{"formula": "InSe2Y", "sg": "Cccm", "xc": "MACE-MPA-0 (machine-learned potential)", "ΔHf [eV per atom]": -1.1}
{"formula": "MgPd4Sb3Sr2", "sg": "P-4m2", "xc": "AM05", "remark": "doubtful: it includes the strain energy of another functional's geometry", "ΔHf [eV per atom]": -0.8}
{"formula": "Co8Nb", "sg": "I4/mmm", "xc": "BEEF-vdW", "remark": "doubtful: it includes the strain energy of another functional's geometry", "ΔHf [eV per atom]": 0.0}
{"formula": "Al4Co3Rh", "sg": "P4/mmm", "xc": "BLYP", "remark": "doubtful: it includes the strain energy of another functional's geometry", "ΔHf [eV per atom]": -0.7}
{"formula": "Ge2O6Ti", "sg": "P-31m", "xc": "TPSS", "ΔHf [eV per atom]": -2.1}
{"formula": "Co3IrNb2", "sg": "R-3m", "xc": "r²SCAN", "ΔHf [eV per atom]": -0.1}
{"formula": "rutile-type O2Zr", "xc": "N12", "ΔHf [eV per atom]": -3.4, "observed": "O2Zr (baddeleyite, P21/c): formation enthalpy = -1097.5 kJ/mol (298 K)"}
{"formula": "Cs2I5OTa", "sg": "I4mm", "xc": "HSE", "ΔHf [eV per atom]": -1.5}
{"formula": "Nb4Cu3", "sg": "P6/mmm", "xc": "PET-MAD-S 1.6 (machine-learned potential)", "ΔHf [eV per atom]": 0.0}
{"formula": "HgMgS4Zn2", "sg": "I-42m", "xc": "MACE-MPA-0 (machine-learned potential)", "ΔHf [eV per atom]": -0.8}
{"formula": "SbZn2Zr", "sg": "I-4m2", "xc": "MS-PBEl", "ΔHf [eV per atom]": -0.4}
{"formula": "TlCoCrO6", "sg": "P312", "xc": "HSE", "remark": "doubtful: it includes the strain energy of another functional's geometry", "ΔHf [eV per atom]": -0.9}
{"formula": "C2Hf3Se2Ti", "sg": "P-3m1", "xc": "r²SCAN", "ΔHf [eV per atom]": -1.3}
{"formula": "CdZn2O3", "sg": "P3m1", "xc": "PBEsol+D3", "remark": "doubtful: it includes the strain energy of another functional's geometry", "ΔHf [eV per atom]": -1.3}
{"formula": "Cd3MgPd18Ta2", "sg": "I4mm", "xc": "r²SCAN+SOC", "remark": "doubtful: it includes the strain energy of another functional's geometry", "ΔHf [eV per atom]": -0.4}
{"formula": "La2YMn4Sn4", "sg": "Immm", "xc": "GGA-PBEsol", "remark": "not the ground state", "ΔHf [eV per atom]": -0.3}